MoP₂(111)/CaB₂O₄(001) interface by r2SCAN+rVV10 with HSE06 band edges (remark: this method failed a lab check: a barrier's change between two metals on one substrate) => E_c − E_F at the interface 3.31 eV, E_F − E_v at the interface 3.91 eV
AuAl₂/InAlAs₂(110) by r2SCAN with HSE06 band edges (remark: this method failed a lab check: a barrier's change between two contacts on one III–V crystal; this method failed a lab check: a barrier's change between two nitrides or other such compounds on Si or Ge) => E_c − E_F at the interface 0.469 eV, E_F − E_v at the interface 0.891 eV